Computed values

compound  symmetry  system  functional  remark  result
amorphous InGaZnO₄  -  Zn atom (bonded to 4 O; 3.17 Å from the defect) at interstitial H (charge -1; as a hydroxyl; nearest metals Zn at 2.3 Å, Zn at 2.5 Å, Ga at 2.6 Å, Zn at 2.6 Å and Ga at 2.7 Å)  r2SCAN  such values missed their lab check; a learned potential made the glass; metals trap two of the electrons, and in HSE06 such forms are almost never as stable as charge +1  ⁶⁷Zn C_Q 21.8 MHz; quadrupolar asymmetry parameter η_Q 0.58
monoclinic HfO2  P21/c  C on O's site next to a vacancy of O, charge +4, at a 4-fold site of O and a 3-fold site of O, C1 symmetry  RPBE at r²SCAN's lattice  -  average C–O bond length over 2 bonds to the defect C 1.504 Å
SiHN(C(CH₃)(NCH₃))(CH₃)* on Ir(111)  -  -  RPBE//rev-vdW-DF2  the same calculation in rev-vdW-DF2 missed its lab check  E_form using CH₄, NH₃, SiH₄ and H₂ gases as references 3.63 eV
gaseous Al(nBu)Cl2  -  name: butyldichloroaluminium  ωB97X-D3(BJ)  -  net Hirshfeld charge on the Al atom 0.48 e; Hirshfeld charge on the butyl ligand -0.03 e; net charge on each Cl atom from Hirshfeld population analysis -0.23 e
gas-phase dissociation TiCpCl → TiCp + Cl  -  -  r²SCAN-D4//ωB97X-D3(BJ)  not checked against measurements; a ground state's spin is unsure  energy required to break the bond at T = 0 K 5.52 eV
monoclinic (P21/c) HfO2 with Ba on 3.12% of the cation sites and Nb on 6.25% of the cation sites  -  stress-free, one quasi-random Hf29Nb2BaO64 cell  r2SCAN  -  average low-frequency dielectric constant at constant strain 19.7; minimum principal value of the static relative permittivity tensor at fixed strain 15.7; ε_2^S (static, ε_1^S ≤ ε_2^S ≤ ε_3^S, principal values) 20.9; largest principal low-frequency dielectric constant, clamped (fixed strain) 22.5
α-cristobalite SiO₂ (101) with silanol number α_OH = 4.9 nm⁻² (single silanols)  -  Hf atom (in C9H21HfO3; bonded to 3 O, and to 2 O of the surface) of the adsorbed product of the step O-H* + Hf(OiPr)4 → O-Hf(OiPr)3* + iPrOH, adsorbate coverage of 0.61 per nm²  PBEsol ΔSCF on r²SCAN+rVV10 geometries  not checked against measurements; the product may have lower forms; less sure for a transition metal in a compound  core-level Hf 4f7/2 binding-energy shift (relative to Hf bonded to 4 O in gaseous Hf(OiPr)4) 0.69 eV
bare Ru(0001) vs. a-SiO₂ (4.1 OH/nm²)  -  initial uptake of (benzene)(1,3-cyclohexadiene)ruthenium after the inhibitor bis(dimethylamino)dimethylsilane (100 Pa; a layer with a one-molecule gap in each cell wherever it stays), 10 Pa precursor partial pressure  transition-state theory on rev-vdW-DF2//r²SCAN+rVV10 (no better than guessing on published processes)  this method missed its lab check on sticking probabilities; first steps on ideal surfaces, not a film's selectivity; one patch of a glass that a learned potential made; the limits are for a further step that takes 1 s or no time; the slab has a lower form; this approach missed its lab check on selectivity; uptake on Ru(0001) may be too high; uptake on SiO2 is rough  lower limit of log10 r_uptake(Ru(0001)) − log10 r_uptake(SiO₂) at 250 °C 17.7; upper limit of log10 of the uptake rate on Ru(0001) over that on SiO₂ at 250 °C 19.2
MoO₂(NH)Br* → MoO₂Br* + NH* on the Mo/N-terminated β-Mo₂N(001) surface  -  -  harmonic transition-state theory on rev-vdW-DF2  this method missed its lab check on barriers; the program warned about an electronic state  log10 of the forward rate constant in s⁻¹ at 200 °C 1.7; log10 of the forward rate constant in s⁻¹ at 300 °C 3.8; log10 of the forward rate constant in s⁻¹ at 400 °C 5.3
diamond cubic silicon  Fd3̄m, no. 227  rhodium interstitial defect (Rhᵢ), charge 0, spin 1/2, about C2v symmetry, nucleus: Rh with 10 Si at 2.41 to 2.89 Å, part of the defect and with the most spin  r²SCAN on HSE06 geometries  transition-metal guests' couplings missed their lab check; sensitive to the k-mesh; the orbital term is left out, and may be large  isotropic ¹⁰³Rh hyperfine coupling a 32.9 MHz; axial ¹⁰³Rh hyperfine coupling b (A∥ = a + 2b) 10.3 MHz
clean W(110) surface  -  reaction Hf(OiPr)4 → Hf(OiPr)3* + OiPr* (Hf(OiPr)4 = tetraisopropoxohafnium) at a full inhibitor layer of acetic acid (bound by AcOH → C2H3O2* + ½ H2; 7.4 per nm²), surface cell area 1.48 nm², p = 10 Pa  transition-state theory on optB88-vdW//r²SCAN+rVV10  not checked against measurements; from a constrained structure, not a true saddle; with estimated vibrations  log10 of the rate constant from the adsorbed state in s⁻¹ at 250 °C -74.1
zinc-blende indium phosphide  -  ruthenium interstitial defect (Ruᵢ)  HSE06  a lower state may be missing; less sure for a partly filled d or f shell; this method missed its lab check  (+1/0) defect level above the top of the valence band 0.88 eV; (+1/0) defect level below the bottom of the conduction band 0.53 eV